The reaction W-O + HBr → W-Br + H-O of one molecule with one W-O bond in amorphous WO3 (at one 2.02 Å bond picked for a low transition state, with the attacked W bonded to 5 O, and the leaving O to 2 W at an angle of 145° to the bond, in the product) was studied in r2SCAN+rVV10 (remark: a learned potential made the glass; other bonds change too; its cells are open ones, with large voids; the molecule splits at another bond first; the attacked bond doesn't fully break), where its distance between the attacked W and the leaving O equals 2.16 Å, its distance of the molecule's bromine atom from the attacked tungsten atom equals 2.46 Å, its distance between the attacking molecule's bromine and the transferring hydrogen equals 2.84 Å and its leaving O–transferred H separation equals 0.99 Å.